Simulation summary

triclinic SnBi₄Pb₅GeTe₁₃ (P1) / DFT (r2SCAN) / density: 7.22 g/cm³ / energy above competing phases: 40 meV/atom / cohesive energy: 2.81 eV/atom
SrY3Te3I2 (P3m1) / r²SCAN+rVV10 / density: 5.48 g/cm³ / energy above competing phases: 66 meV/atom / cohesive energy: 4.46 eV/atom / states at Fermi level: 0.48 per eV per atom
Y2GaSi2 (Immm) / DFT (r2SCAN) / density: 4.93 g/cm³ / energy above competing phases: 49 meV/atom / cohesive energy: 4.83 eV/atom / states at Fermi level: 0.45 per eV per atom
pilsenite (Bi₄Te₃) / r²SCAN+rVV10 / density: 8.32 g/cm³ / energy above competing phases: -8 meV/atom / cohesive energy: 2.71 eV/atom / states at Fermi level: 0.02 per eV per atom [lab value: density 8.45 g/cm³ (pilsenite)]
KBa11Ru4H24O3F (P4/m) / DFT (r2SCAN) / density: 5.28 g/cm³ / energy above competing phases: 36 meV/atom / cohesive energy: 3.61 eV/atom
triclinic WMg₃O₅ (P-1), without spin polarization / r²SCAN+U / density: 5.86 g/cm³
trigonal W₂Cd₂K₂Te₄Br₃Cl₃ (P-3) / r²SCAN+rVV10 / density: 5.56 g/cm³ / energy above competing phases: 51 meV/atom / cohesive energy: 3.47 eV/atom
LiBeN (R3m) / vdW-DF3-opt2 / density: 2.04 g/cm³ / energy above competing phases: 31 meV/atom
cubic InPF₆ (Pa-3) / r²SCAN+rVV10 / density: 3.79 g/cm³ / energy above competing phases: 39 meV/atom / cohesive energy: 4.07 eV/atom
rhombohedral LiGe₃As₃ (R3m) / r²SCAN+rVV10 / density: 5.31 g/cm³ / energy above competing phases: 93 meV/atom / cohesive energy: 3.39 eV/atom / states at Fermi level: 0.27 per eV per atom
triclinic Ta₁₃RhO₃₄ (P1) / r²SCAN+rVV10 / density: 8.85 g/cm³ / energy above competing phases: 11 meV/atom / cohesive energy: 7.41 eV/atom
cubic Al₃FeCu₁₂S₁₆ (I-43m) / DFT (r2SCAN) / density: 4.12 g/cm³ / energy above competing phases: 8 meV/atom / cohesive energy: 4.00 eV/atom / states at Fermi level: 0.55 per eV per atom
tetragonal OsNiZr₂Sb₂ (P-4m2) / DFT (r2SCAN) / density: 9.25 g/cm³ / energy above competing phases: -86 meV/atom / cohesive energy: 5.62 eV/atom
tetragonal Bi₅Mg₁₄Sm₅ (P4/mmm) / DFT (r2SCAN) / density: 5.53 g/cm³ / energy above competing phases: 46 meV/atom / states at Fermi level: 0.35 per eV per atom
AsTeSe2 (P1) / vdW-DF-cx / density: 5.28 g/cm³ / energy above competing phases: 110 meV/atom
monoclinic Bi₅K₁₁O₁₁ (Cm) / r²SCAN+rVV10 / density: 4.67 g/cm³ / cohesive energy: 3.41 eV/atom
rhombohedral Au₃Pt₉Zr₉Y₃Sb₁₆ (R3m) / DFT (r2SCAN) / density: 9.01 g/cm³ / energy above competing phases: 113 meV/atom / cohesive energy: 4.99 eV/atom
PbGe3O8 (P-3m1) / DFT (r2SCAN) / density: 7.06 g/cm³ / cohesive energy: 4.63 eV/atom
tetragonal GaBP₂ (I-42d) / DFT (r2SCAN) / density: 3.83 g/cm³ / energy above competing phases: 132 meV/atom / cohesive energy: 4.32 eV/atom
tetragonal Bi₂₈Sn₁₁Sr₂₈K₄ (P-4) / r²SCAN+rVV10 / density: 5.92 g/cm³ / energy above competing phases: 77 meV/atom / cohesive energy: 3.14 eV/atom
Cs2LaReN4 (P21) / DFT (r2SCAN) / density: 5.92 g/cm³ / energy above competing phases: -61 meV/atom / cohesive energy: 4.81 eV/atom
hexagonal AuCu₄Ca (P-6m2) / DFT (r2SCAN) / density: 8.55 g/cm³ / energy above competing phases: 57 meV/atom / cohesive energy: 3.73 eV/atom / states at Fermi level: 0.36 per eV per atom
rhombohedral lithium peroxide (Li₂O₂) (R3m) / DFT (r2SCAN) / density: 2.09 g/cm³ / energy above competing phases: 64 meV/atom / cohesive energy: 3.67 eV/atom [lab value: Li2O2 (hexagonal, P63/mmc): density 2.363 g/cm³]
rhombohedral lutetium tungstate (Lu₂W₃O₁₂) (R3) / DFT (r2SCAN) / density: 4.81 g/cm³ / cohesive energy: 6.68 eV/atom